DFT results

(100) orthorhombic Sr₃Sn₂O₇ surface in Cmc2₁; DFT-r2SCAN; ionization potential 4.4 eV
Cd2(SO4)S in I-42d, (110) surface; DFT-r2SCAN; ionization potential 7.5 eV
(0001) trigonal C₁₇H₂₃ surface in P3̄; r²SCAN+rVV10; ionization potential 3.6 eV
Ca2BeZn3P4 in C2/m, (22-1) surface; DFT-r2SCAN; ionization potential 4.0 eV
(101) tetragonal BeGe₂B₂O₈ surface in I4₁/acd; DFT-r2SCAN; ionization potential 7.5 eV
(110) orthorhombic Y₂Cu₂O₅ surface in Pna2₁; r²SCAN+U+rVV10; ionization potential 4.5 eV
(010) orthorhombic sulphuryl fluoride surface in Fmm2; r²SCAN+rVV10; ionization potential 8.9 eV
akimotoite (MgSiO3) in R-3, (0001) surface; DFT-r2SCAN; ionization potential 5.2 eV
(311̄) monoclinic LaNb₃O₉ surface in C2/m; DFT-r2SCAN; ionization potential 6.4 eV
(001) scheelite-type CaZnF₄ surface; DFT-r2SCAN; ionization potential 8.6 eV
(010) orthorhombic Mg₂InSbN₄ surface in Pmn2₁; DFT-r2SCAN; ionization potential 5.1 eV
(0001) rhombohedral Ca₂Y₂O₅ surface in R3̄m; r²SCAN+rVV10; ionization potential 7.1 eV